First-principles data

CoRuSi3WZr3 (#6)
functional: PW91
ΔE_f: -0.78 eV/atom